First-principles data

Q: What does ωB97M-V//PBE0-D3(BJ) give for the gas-phase reaction Cr(PF3)4 → Cr(PF3)3 + PF3 (remark: this method missed its lab check; unsure, as CCSD(T) disagrees; a ground state's spin is unsure)?
A: The Gibbs energy of reaction at 500 K and 1 bar is 9 kJ/mol and the Gibbs energy of reaction at 700 K and 1 bar is -36 kJ/mol.